[GGA-PBEsol] amorphous SiO2 slab bearing 4.1 OH per square nanometer of surface, band of the bend of CH bonded to two C and Hf (the 2nd highest in wavenumber of 6 such; one mode per cell) at the reacting site before the step O-H* + (O)2Hf(C5H5)(NMe2)* → (O)3Hf(C5H5)* + HNMe2 (earlier: HfCp(NMe2)3 binds at O-H and loses NMe2 as HNMe2, then the grafted group loses NMe2 as HNMe2 to another O-H), cell covering 1.5 square nanometres (remark: not checked against measurements; one small patch, and a learned potential made the glass; rough, from few k-points): infrared band strength per cell, summed over the two in-plane axes = 0.1 km/mol
[HSE06 ΔSCF on r2SCAN+rVV10 geometries] Ge(100)-(2×1), with one OH and one H on each dimer, and every OH on the same side of the row, Si atom (in Cl2HSi; bonded to H and 2 Cl, and to O of the surface) of reacted SiH2Cl2 (split into Cl2H2OSi (with OH from the slab, with no bond to the surface) and H (on Ge)), coverage 0.78 per nm² (remark: not checked against measurements; other products may be lower): Si 2p3/2 binding energy minus that of Si coordinated by 2 H and 2 Cl in gas-phase SiH2Cl2 = -1.12 eV
[rev-vdW-DF2] PF3/RhAl(110) adsorption system (Al/Rh-terminated, 4.0 Al(CH3)/nm² preadsorbed), 1.01 nm² of surface per periodic cell: nearest surface Rh distance from adsorbate P = 2.16 angstrom, maximum F-P bond length within the adsorbate = 1.60 angstrom
[r²SCAN] Ru (space group P63/mmc), in shear on (11-22) along [-1-123], other stresses relaxed: modulus of rigidity at low strain = 220 GPa
[HSE06 on r2SCAN geometries] a-In–Ga–Zn–O with cation ratio In:Ga:Zn = 1:2:1, Zn atom (bonded to 5 O; to 4 O without the defect; 3.47 Å from the defect) at an O vacancy holding one H (charge +1; as H on metal; the missing O was bonded to 2 Ga and 1 Zn; nearest metals Ga at 1.6 Å, Zn at 2.6 Å, Ga at 2.7 Å, Ga at 2.9 Å and Ga at 3.1 Å) (remark: such values missed their lab check; a learned potential made the glass): nuclear quadrupole coupling constant C_Q of ⁶⁷Zn = -41.4 MHz
[HISS] oxygen vacancy with an added hydrogen atom near the interface of monoclinic HfO2(001) deposited on amorphous SiO2, depth in a-SiO2 = 2.0 Å, relative to interface 1 (remark: one site in one model; the passivant doesn't stay bonded at the defect; includes a wider rearrangement of the stack; not checked against measurements): dissociation energy for release of a free H atom, defect charge q = +2 in both initial and final states = 0.41 eV, binding energy (positive if bound) relative to a free H atom (Fermi level at the VBM of monoclinic HfO2) = 6.04 eV, binding energy (positive if bound) relative to a free H atom (Fermi level at mid-gap of monoclinic HfO2) = 2.78 eV
[rev-vdW-DF2 with HSE06 band edges] rhombohedral BaTiO3 (space group R3m), S on O's site, with the pure elements as reservoirs (remark: not checked against measurements): ΔHf (EF = E_VBM + Eg/2) = 4.17 eV, most stable charge state with the Fermi level at midgap = 0.00 e
[rev-vdW-DF2] bare Pt(111) substrate, ordered monolayer of the amine C6H7N (R-NH2 → RNH2*, R = phenyl), surface density 5 molecules per nm², 2 in each cell (remark: not checked against measurements; not every molecule is bonded to the surface): SAM formation energy per molecule vs the unfunctionalized surface and gas-phase precursor (negative if exothermic) = -1.05 eV, reaction energy per unit area relative to the uncoated surface and gas-phase molecules (negative = favorable) = -5.2 eV/nm²
[PBEsol ΔSCF on r2SCAN+rVV10 geometries] bare monoclinic HfO2(001), F atom (bonded to Mo, and to Hf of the surface; one of 2 alike) of intact adsorbed MoF6, coverage 0.95 per nm² (remark: its lab check passed, but had no case like this; the surface is metastable, as it has a lower form; partly dissociated, with a bond stretched by over 18%; at best metastable, as a reacted form is lower; a bond of the surface opens): F 1s binding energy (referenced to the vacuum level of the adsorbate-free surface, calibrated to one measured line) = 690.90 eV
[r²SCAN] Si impurity at the Σ5 (210)[001] symmetric tilt grain boundary in face-centered cubic Al, ground-state interstitial site, Γ = 1/0.89 atoms/nm² (remark: this method missed its lab check): ΔE_seg (bulk Al substitutional reference, negative = exothermic segregation) = -0.31 eV
[HSE06+D3(BJ)] H_i near the a-HfO2/1L-WS2 interface, 0.4 Å into monolayer WS2 from interface 1, bonded to 1 O in charge state +1 and to 1 Hf in charge state -1 (remark: one site in one model; its depth differs with its charge; this method missed its lab check): U_eff = E(q+1) + E(q−1) − 2E(q) at q = 0 = -3.33 eV
[LAK with a full core hole on r2SCAN geometries] amorphous gallium-zinc oxide (1:2 Ga:Zn), O atom (neighbours Ga at 1.87 Å (which has 4 O), Zn at 1.95 Å (4 O), Zn at 2.01 Å (4 O), Zn at 2.05 Å (4 O)), quenched structure 1, no defects, broadening of 1 eV, energy axis shifted so the ZnO peak matches experiment (remark: such values missed their lab check; a learned potential made the glass): rising-edge energy at 0.25 Mb in the O K-edge absorption spectrum = 532.76 eV, centroid energy of the O K-edge absorption spectrum between 528 and 548 eV = 538.50 eV, location of the 1st of 2 maxima in the O K-edge absorption cross-section = 537.4 eV, O K-edge photoabsorption peak location (no. 2 of 2) = 542.1 eV